First-principles data

Within r2SCAN with the gap of HSE06, with independent particles, PbBi2MgTi2O9 (space group Cm) is found to have a n_max at 450 nm of 2.43.